Simulation summary

LAK ΔSCF on r2SCAN geometries predicts that an In atom (with a share of the trapped electrons; neighbours O at 2.11, 2.16, 2.31 and 2.48 Å; nearest metal Ga at 2.65 Å; 1.61 Å from the defect) at an O vacancy holding one H (charge -1; as H on metal; the missing O was bonded to 2 In and 1 Ga; nearest metals In at 1.6 Å, Ga at 1.8 Å, In at 2.2 Å, In at 3.5 Å and In at 3.5 Å) in a-InGaO (In:Ga = 2:1) (remark: not checked against measurements; a learned potential made the glass; it may ionize in a larger cell; metals trap two of the electrons, and in HSE06 such forms are almost never as stable as charge +1; without the cell's charged background, about 0.2 eV higher per unit of positive charge) has an In 3d XPS binding energy shift vs. the mean over In atoms in the defect-free film of -0.46 eV. HSE06 ΔSCF on r2SCAN geometries predicts that an In atom (with a share of the trapped electrons; neighbours O at 2.12, 2.15, 2.21 and 2.33 Å; nearest metal Ga at 2.63 Å; 1.85 Å from the defect) at an O vacancy (charge 0; the missing O was bonded to 1 In and 2 Ga; nearest metals Ga at 1.4 Å, In at 1.9 Å, Ga at 2.2 Å, In at 3.6 Å and Ga at 3.7 Å) in a-InGaO (In:Ga = 1:1) (remark: not checked against measurements; a learned potential made the glass) has an In 3d XPS binding energy shift vs. the mean over In atoms in the defect-free film of -0.42 eV. LAK ΔSCF on r2SCAN geometries gives an In atom (with a share of the trapped electrons; neighbours O at 2.14, 2.31, 2.31 and 2.45 Å; nearest metal In at 2.91 Å; 4.28 Å from the defect) at interstitial H (charge -1; as a hydroxyl; nearest metals Ga at 2.7 Å, Ga at 2.7 Å, In at 2.8 Å, In at 2.8 Å and Ga at 3.2 Å) in a-InGaO (In:Ga = 3:1) (remark: not checked against measurements; a learned potential made the glass; metals trap two of the electrons, and in HSE06 such forms are almost never as stable as charge +1; includes a lasting rearrangement of the glass; without the cell's charged background, about 0.2 eV higher per unit of positive charge) an In 3d XPS binding energy shift vs. the mean over In atoms in the defect-free film of -0.15 eV. LAK ΔSCF on r2SCAN geometries predicts that an In atom (with a share of the trapped electrons; neighbours O at 2.13, 2.23, 2.24, 2.31 and 2.60 Å; nearest metal Ga at 2.76 Å; 2.87 Å from the defect) at an O vacancy holding one H (charge -1; as H on metal; the missing O was bonded to 2 In, 1 Ga and 1 Zn; nearest metals In at 2.1 Å, Zn at 2.1 Å, Ga at 2.3 Å, In at 2.9 Å and Ga at 3.4 Å) in amorphous In-Ga-Zn-O (In:Ga:Zn = 2:3:1) (remark: not checked against measurements; a learned potential made the glass; it may ionize in a larger cell; metals trap two of the electrons, and in HSE06 such forms are almost never as stable as charge +1; without the cell's charged background, about 0.2 eV higher per unit of positive charge) has an In 3d XPS binding energy shift vs. the mean over In atoms in the defect-free film of -0.46 eV. r2SCAN ΔSCF gives an In atom (with a share of the trapped electrons; neighbours O at 2.15, 2.21, 2.24, 2.28 and 2.40 Å; nearest metal In at 2.78 Å; 2.86 Å from the defect) at interstitial H (charge -1; as a hydroxyl; nearest metals Ga at 2.3 Å, Zn at 2.5 Å, In at 2.6 Å, In at 2.8 Å and Zn at 2.8 Å) in amorphous In-Ga-Zn-O (In:Ga:Zn = 3:1:2) (remark: not checked against measurements; a learned potential made the glass; it may ionize in a larger cell; metals trap two of the electrons, and in HSE06 such forms are almost never as stable as charge +1; without the cell's charged background, about 0.2 eV higher per unit of positive charge) an In 3d XPS binding energy shift vs. the mean over In atoms in the defect-free film of -0.54 eV. HSE06 ΔSCF on r2SCAN geometries predicts that an In atom (with a share of the trapped electrons; neighbours O at 2.10, 2.13, 2.26, 2.36 and 2.36 Å; nearest metal Zn at 3.00 Å; 2.18 Å from the defect) at an O vacancy (charge 0; the missing O was bonded to 2 In and 2 Zn; nearest metals Zn at 1.8 Å, In at 2.2 Å, In at 2.2 Å, Zn at 2.4 Å and Zn at 3.1 Å) in a-InZnO (In:Zn = 1:3) (remark: not checked against measurements; a learned potential made the glass; it may ionize in a larger cell) has an In 3d XPS binding energy shift vs. the mean over In atoms in the defect-free film of 0.03 eV. LAK ΔSCF on r2SCAN geometries gives an In atom (with a share of the trapped electrons; neighbours O at 2.09, 2.11 and 2.13 Å; nearest metal Zn at 2.74 Å; 1.59 Å from the defect) at an O vacancy (charge 0; the missing O was bonded to 2 In and 1 Zn; nearest metals In at 1.6 Å, Zn at 1.6 Å, In at 2.1 Å, Zn at 2.9 Å and Zn at 3.2 Å) in a-InZnO (In:Zn = 1:2) (remark: not checked against measurements; a learned potential made the glass) an In 3d XPS binding energy shift vs. the mean over In atoms in the defect-free film of 0.04 eV. LAK ΔSCF on r2SCAN geometries gives an In atom (neighbours O at 2.06, 2.08, 2.15, 2.18 and 2.23 Å; nearest metal Ga at 3.06 Å; 2.29 Å from the defect) at an O vacancy (charge +2; the missing O was bonded to 1 In and 2 Ga; nearest metals Ga at 2.1 Å, In at 2.3 Å, Ga at 3.1 Å, Ga at 3.5 Å and In at 3.6 Å) in a-InGaO (In:Ga = 1:5) (remark: not checked against measurements; a learned potential made the glass; without the cell's charged background, about 0.2 eV higher per unit of positive charge) an In 3d XPS binding energy shift vs. the mean over In atoms in the defect-free film of 0.64 eV.